Simulation summary

| Formula | Space group | System | Method | Remark | Result |
|---|---|---|---|---|---|
| BaZrP2 | R-3m | (11-20) surface, 3.9 Å film | HSE12s | doubtful: this k-mesh is coarse for a metal | electron affinity 2.5 eV |
| RbLiRuF6 | P312 | (11-20) surface, 10.6 Å film | r2SCAN | - | ionization potential 6.1 eV |
| rhombohedral Pt$_{3}$CoSe$_{6}$ | No. 148 | - | PET-OMat-S (machine-learned potential) | - | shear modulus (Hill average) 19.80 GPa; Young's modulus (Hill average) 53.28 GPa; elastic constant C11 123.5 GPa; elastic constant C12 53.78 GPa; elastic constant C13 37.79 GPa; elastic constant C33 58.25 GPa |
| tetragonal NbTa$_{2}$TiC$_{4}$ | No. 123 | neutral Ti$_\text{Ta}$ defect, 32-atom cell, from the pure elements | PBEsol | - | defect formation energy -0.6 eV |
| hexagonal Sn$_{2}$InLa$_{6}$ | No. 189 | (10$\bar{1}$0)-oriented surface, 7.5 Å film | r2SCAN | - | work function 2.7 eV |
| cubic Al$_{4}$Cu$_{4}$AuAg$_{3}$Mn$_{4}$ | No. 215 | - | PBEsol | - | energy of formation 0.0 eV per atom |
| SrPtGa3 | I4mm | (100) surface, 10.9 Å film | HSE06 | doubtful | density of states within about 0.2 eV of the Fermi level 0.390 states/eV per atom |
| SbAuF6 | P-1 | H substituting for F (site 2 of 3), 1 in 24 | PBEsol | - | substitution energy 1.9 eV |
| hexagonal CdPd$_{3}$ | No. 194 | - | PBEsol | - | bulk modulus 166 GPa |
| rhombohedral PdNi$_{3}$FeZr | No. 160 | - | EAM (force field) | - | bulk modulus 189 GPa |
| orthorhombic NbZrHf$_{2}$N$_{4}$ | No. 25 | neutral V$_\text{Hf}$ defect (site 1 of 2), 32-atom cell, from the pure elements | HSE06 | doubtful: it includes the strain energy of another functional's geometry | defect formation energy 2.2 eV |
| tetragonal Au$_{5}$Pt$_{4}$ | No. 139 | - | EAM (force field) | - | shear modulus (Hill average) 35.46 GPa; Young's modulus (Hill average) 98.67 GPa; elastic constant C11 229.0 GPa; elastic constant C12 104.5 GPa; elastic constant C13 132.3 GPa; elastic constant C33 172.5 GPa |
| MoW | - | slab model of the (111) surface, about 7 Å thick, with Ru for the outermost W | HSE06 | - | density of states within about 0.2 eV of the Fermi level 0.818 states/eV per atom |
| rhombohedral Ta$_{3}$Mg$_{5}$N$_{8}$ | No. 166 | neutral Mg$_\text{Ta}$ defect, 32-atom cell, from the pure elements | r2SCAN | - | defect formation energy 2.5 eV |
| tetragonal ZnPt$_{2}$TiLa | No. 119 | - | vdW-DF3-opt2 | doubtful: it includes the strain energy of another functional's geometry | energy of formation -0.9 eV per atom |
| La2PdAl6 | - | (10-10) film, about 10 Å thick (on the ordered crystal's own axes), with In for the outermost Al | HSE06 | - | work function 3.3 eV |
| Mg2InAl3O8 | C2/m | Co substituting for Al (4-fold site), 1 in 6 | HSE06 | - | theoretical gap between filled and empty levels 2.815 eV; net spin moment of the cell 4 μB; largest spin moment on one atom 3.109 μB |
| tetragonal MnPdCaGe$_{2}$ | No. 119 | (100)-oriented surface, 4.1 Å film | r2SCAN+rVV10 | - | density of states within about 0.2 eV of the Fermi level 0.482 states/eV per atom; largest spin moment on one atom 4.210 μB |
| hexagonal MoW$_{3}$S$_{6}$Se$_{2}$ | No. 187 | neutral W$_\text{Se}$ defect, 36-atom cell | r2SCAN+rVV10 | doubtful: the moment doesn't fit the electron count, so bands are partly filled on this k-mesh | net spin moment of the cell 1.84 μB; largest spin moment on one atom 1.273 μB |
| monoclinic Al$_{5}$In$_{3}$PAs$_{7}$ | No. 8 | Zn$_\text{Al}$ defect (site 2 of 5), 1 in 15 | HSE06 | doubtful: it includes the strain energy of another functional's geometry | substitution energy 1.4 eV |
| triclinic Sn$_{2}$AuNi$_{3}$Sb | No. 1 | - | r2SCAN | - | volume 17 Å³ per atom |
| monoclinic Ni$_{6}$PtFe$_{2}$ | No. 12 | - | EAM (force field) | - | bulk modulus 179 GPa |
| MnPd5Ga | P4/mmm | Ni substituting for Pd (12-fold site), 1 in 20 | PBEsol | - | density of states within about 0.4 eV of the Fermi level 0.840 states/eV per atom; spin polarisation near the Fermi level 2.48 %; net spin moment of the cell 16.45 μB; largest spin moment on one atom 3.796 μB |
| rhombohedral In$_{5}$Te$_{2}$Se$_{2}$S | No. 160 | (11$\bar{2}$0)-oriented surface, 6.2 Å film | HSE06 | - | theoretical band gap 0.0 eV |
| tetragonal GaZn$_{4}$Au | No. 123 | (110)-oriented surface, 9.7 Å film | HISS | - | work function 4.4 eV |
| NbW4Mo | C2/m | (100) surface, 11.7 Å film | HSE06 | doubtful: it includes the strain energy of another functional's geometry | surface energy 3.9 J/m² |
| tetragonal AlCd$_{2}$AgSe$_{4}$ | No. 121 | (100)-oriented surface, 15.0 Å film | SCAN+rVV10 | - | theoretical smallest direct gap 1.278 eV |
| tetragonal Rh$_{6}$WMg | No. 123 | neutral W$_\text{Rh}$ defect (site 1 of 2), 32-atom cell | r2SCAN | - | mean outward shift of the defect site's first shell of neighbours 0.009 Å; largest shift of a host atom 0.124 Å |
| hexagonal Al$_{3}$Ti$_{6}$C$_{2}$N | No. 182 | - | LDA | doubtful: it includes the strain energy of another functional's geometry | energy of mixing from Ti2AlN and Ti2AlC in the P63/mmc structure -11.48 meV/atom |
| orthorhombic Sr$_{2}$GeSe$_{4}$ | No. 40 | Bi$_\text{Se}$ defect (3-fold site), 1 in 16 | r2SCAN | - | substitution energy 2.5 eV |
| AgMnBr3 | C2/m | - | HISS | - | hole mass (harmonic mean over directions) 1.075 m_e; largest spin moment on one atom 4.709 μB |
| orthorhombic AuNi$_{2}$ZrHf | No. 65 | - | r2SCAN | - | density 12.13 g/cm³; mean distance to the nearest neighbour 2.567 Å; lattice constant a 9.840 Å; lattice constant b 9.858 Å; lattice constant c 3.297 Å; mean distance from Hf to its 6 nearest neighbours 2.634 Å |